{"compound": "T-phase (P42/nmc) HfO₂ (110) film with 8 layers of metal ions and vacuum on both sides", "system": "2 O removed from each face of the 26 Å² slab cell with 2 F added for each one, indexed using cell edges of 3.6, 3.6 and 5.2 Å", "method": "r²SCAN+rVV10", "remark": "not checked against measurements; the bare film is only metastable; it may have no barrier to the lower form; only metastable", "oxygen-to-fluorine substitution energy of the bare film per O replaced by 2 F (reactant HF, byproduct H₂O, negative if favorable) [eV]": -2.957, "ΔIP vs. bare film (bulk VBM reference, mean of both surfaces) [eV]": 0.01}